formula, symmetry, case, method, change in volume [%]
O9 Se1 Te2, P-3m1, at a pressure of 12 GPa, DFT-PBE, -8.171
Pb2TiSnO6, P4/mmm, at 6 GPa, DFT-PBE, -3.446
Ge2 Se3 Sn2 Te1, P4/mmm, at a pressure of 1 GPa, DFT (r2SCAN), -1.781
Li2AgP (lithium silver phosphide), P6_3/mmc, at a pressure of 3 GPa, DFT (r2SCAN), -4.731
PbTiO3 (lead titanate), I4/mcm, at a pressure of 4 GPa, DFT-PBE, -2.194
Al3 As1 P1 Sb1, P3m1, at a pressure of 4 GPa, DFT-PBE, -5.457
TaVSe5 (tantalum vanadium selenide), I4mm, at a pressure of 3 GPa, DFT-PBEsol, -6.723
PtCoO2, R-3m, at 6 GPa, DFT-PBEsol, -2.154
2H-LiNbS2, P63/mmc, at 8 GPa, DFT-PBE, -7.914
Nb1 Re1 S2 Se2, R3m, at a pressure of 2 GPa, PBE+D3(BJ), -3.162
CdSnS2 (cadmium tin sulfide), P4mm, at a pressure of 2 GPa, rev-vdW-DF2, -8.086
TaZrN2 (tantalum zirconium nitride), P3m1, at a pressure of 6 GPa, DFT-PBE, -2.980
La2FeAlO6, P4/mmm, at 5 GPa, DFT-PBE, -2.436
Zn5S4Se, R3m, at 12 GPa, DFT-PBEsol, -11.38
C2 Nb1 Si1, P6_3mc, at a pressure of 16 GPa, DFT-PBE, -7.030
NbWMo2S8 (niobium tungsten molybdenum sulfide), P-6m2, at a pressure of 0.5 GPa, PBE+D3(BJ), -0.951
Ga2AlN3 (gallium aluminum nitride), P3m1, at a pressure of 6 GPa, DFT-PBEsol, -2.871
ordered W0.75Mo0.25S2, P-6m2, at a pressure of 6 GPa, PBE+D3(BJ), -7.633
Mg4Zn3O7 (magnesium zinc oxide), R3m, at a pressure of 4 GPa, DFT-PBE, -2.381
ordered InP0.5As0.5, P-4m2, at a pressure of 4 GPa, DFT-PBE, -6.309
ordered Sn0.375Ge0.625, P3m1, at a pressure of 2 GPa, DFT-PBE, -3.785
ordered Si1.5Sn0.5C, P3m1, at a pressure of 6 GPa, rev-vdW-DF2, -8.647
Nb3MoCo8 intermetallic, P-4m2, at a pressure of 12 GPa, DFT-PBE, -4.707
Al2B2N3Sb, P3m1, at 20 GPa, DFT-PBEsol, -9.591